First-principles data

Task: estimate the GFN1-xTB (tight binding) result for a two-dimensional crystal of WSSe (-2% in-plane biaxial strain).
Answer: hole mass (harmonic mean over directions) 0.810 m_e, energy relative to the unstrained cell 10.02 meV/atom and mean in-plane stress, positive in tension -2.790 N/m

Q: What does DFT (LDA) give for SnZnS2 in P-6m2 (P = 0.5 GPa)?
A: The hole mass (harmonic mean over directions) is 1.125 m_e.

Task: estimate the DFT-r2SCAN result for hexagonal lanthanum(III) oxide (biaxial ε_∥ = -0.8%, (0001) plane) (remark: doubtful).
Answer: hole mass (harmonic mean over directions) 1.636 m_e

Task: estimate the DFT-PBEsol result for a two-dimensional crystal of SnPtS4 (+1% uniaxial strain along the shortest lattice vector).
Answer: hole mass (harmonic mean over directions) 0.470 m_e, energy relative to the unstrained cell 0.881 meV/atom and uniaxial stress, positive in tension 0.823 N/m

Task: estimate the DFT-PBE result for Li8SiGeO8 in Amm2 (+1.6% uniaxial strain along [010], other dimensions held).
Answer: hole mass (harmonic mean over directions) 2.640 m_e

Task: estimate the LDA (VWN) result for InS in P63/mmc (on the lattice of InSe) (remark: doubtful: the gap is so narrow that the bands may be inverted).
Answer: hole mass (harmonic mean over directions) 0.141 m_e

Q: What does DFT-PBE give for Y2GeSiO7 in Cm (remark: doubtful)?
A: The hole mass (harmonic mean over directions) is 3.106 m_e.

Q: What does DFT-r2SCAN give for Cs2SnPbBr3Cl3 in Pmmm?
A: The hole mass (harmonic mean over directions) is 0.120 m_e.

Task: estimate the DFT-PBEsol result for AlBN2 in P3m1.
Answer: hole mass (harmonic mean over directions) 0.954 m_e

Task: estimate the DFT-r2SCAN result for cubic perovskite CsCdF3 in Pm-3m (+1% biaxial strain in the (111) plane) (remark: doubtful).
Answer: hole mass (harmonic mean over directions) 1.098 m_e

Q: What does DFT (LDA) give for ferroelectric LiNbO3 in R3c (-3% uniaxial strain along [1-100], other dimensions held)?
A: The hole mass (harmonic mean over directions) is 1.811 m_e.

Q: What does DFT-PBEsol give for zirconium orthogermanate (ZrGeO4) in P4/nbm (remark: doubtful)?
A: The hole mass (harmonic mean over directions) is 3.119 m_e.